Simulation summary

Task: estimate the B3LYP-D4/C-PCM with 12 explicit outer waters result for the dication [Sr(H$_{2}$O)$_{9}$]²⁺ in water (tricapped trigonal prismatic, singlet).
Answer: mean Sr–O(aqua) distance 2.718 Å, average number of HBs donated to the outer solvating waters 15.5 and mean count of accepted hydrogen bonds from outer-sphere water 7